Calculated properties

With CCSD(T)//ωB97X-D3(BJ), we obtain for the gas-phase dissociative ionization e⁻ + TiCl2(OMe)2 → TiCl2(OMe) + OCH3⁺ (rearranged) + 2 e⁻ (remark: not checked against measurements; some of this molecule's thresholds have a large triples correction) a 0 K thermochemical threshold energy of 11.38 eV. With CCSD(T)//ωB97X-D3(BJ), we obtain for the gas-phase dissociative electron attachment e⁻ + SnH3(NEt2) → SnH2(NEt2)⁻ + H (remark: not checked against measurements) a 0 K thermochemical threshold energy of 1.11 eV. With CCSD(T)//ωB97X-D3(BJ), we obtain for the gas-phase dissociative electron attachment e⁻ + GeMe2(tBu) → GeMe(tBu)⁻ + CH3 (remark: not checked against measurements) a 0 K thermochemical threshold energy of 1.40 eV. Calculations on the gas-phase dissociative electron attachment e⁻ + YCp2(SiH3) → YCp2⁻ + SiH3 with B2GP-PLYP-D3(BJ)//ωB97X-D3(BJ) (remark: not checked against measurements) yield a 0 K thermochemical threshold energy of 2.54 eV. With B2GP-PLYP-D3(BJ)//ωB97X-D3(BJ), we obtain for ion-pair production in the gas phase (e + Cr(CO)$_5$(PH$_3$) → CO⁺ + Cr(CO)$_4$(PH$_3$)⁻ + e) (remark: not checked against measurements; spin-contaminated) a 0 K thermochemical threshold energy of 14.77 eV. Calculations on the gas-phase dissociative ionization e⁻ + S(OH)(OtBu) → S(OtBu)⁺ (as loosely held pieces) + OH + 2 e⁻ with B2GP-PLYP-D3(BJ)//ωB97X-D3(BJ) (remark: not checked against measurements) yield a 0 K thermochemical threshold energy of 10.77 eV. With ωB97M-V//ωB97X-D3(BJ), we obtain for the gas-phase dissociative ionization e⁻ + NbCl5(NHMe2) → NbCl5 + HNMe2⁺ + 2 e⁻ (remark: not checked against measurements) a 0 K thermochemical threshold energy of 9.42 eV. Calculations on the gas-phase dissociative ionization e⁻ + MoCl(NCMe)2 → Mo(NCMe)2⁺ (rearranged) + Cl + 2 e⁻ (NCMe: acetonitrile) with B2GP-PLYP-D3(BJ)//ωB97X-D3(BJ) (remark: not checked against measurements) yield a 0 K thermochemical threshold energy of 10.10 eV. With ωB97M-V//ωB97X-D3(BJ), we obtain for the gas-phase ion-pair formation e⁻ + SiCl2(NMe2) → SiCl2⁻ + NMe2⁺ (rearranged) + e⁻ (remark: not checked against measurements) a 0 K thermochemical threshold energy of 6.79 eV. Calculations on the gas-phase dissociative electron attachment e⁻ + C2F5CH=CH2 → C2F5 + C2H3⁻ (parent molecule: 3,3,4,4,4-pentafluoro-1-butene) with CCSD(T)//ωB97X-D3(BJ) (remark: not checked against measurements) yield a 0 K thermochemical threshold energy of 3.90 eV. Calculations on the gas-phase dissociative electron attachment e⁻ + AlMe2(dmp) → AlMe(dmp)⁻ + CH3 (dmp: 3-dimethylaminopropyl) with CCSD(T)//ωB97X-D3(BJ) (remark: not checked against measurements) yield a 0 K thermochemical threshold energy of 3.37 eV. Calculations on THF⁺/LaCl$_3$⁻ ion-pair formation from gas-phase LaCl$_3$(thf) by electron impact, e⁻ + LaCl$_3$(thf) → LaCl$_3$⁻ + THF⁺ + e⁻ (thf: tetrahydrofuran) with PBE0-D3(BJ)//ωB97X-D3(BJ) (remark: not checked against measurements) yield a 0 K thermochemical threshold energy of 8.92 eV.